Calculated properties

| formula | symmetry | method | remark | formation energy [eV per atom] |
|---|---|---|---|---|
| BiSb3Se3Te3 | Cm | PET-MAD-S 1.6+D3(BJ) (machine-learned potential) | - | -0.25 |
| lead iron tantalum oxide Pb2FeTaO6 | Fm-3m | PBEsol | not the ground state | -1.81 |
| Au3CuSn4 | C2/m | PW91 | doubtful: it includes the strain energy of another functional's geometry | -0.04 |
| HfS3 | P21/m | LDA | - | -1.51 |